HfO2 (Pca21, no. 29), pair made of the Hf vacancy and a Ti-on-Hf substitution, in the lowest-energy configuration along its migration path / r²SCAN (remark: a rival form or path lies close; not checked against measurements) / lowest principal value of the elastic dipole tensor for q = -4, EF = E_VBM (positive = expansive) 4.9 eV / intermediate principal double-force moment of the defect (elastic dipole, positive = expansive), charge -4, Fermi level at the top of the valence band 11.8 eV / largest principal value of the elastic dipole tensor in charge state -4 with the Fermi level at the VBM (positive for lattice expansion) 15.9 eV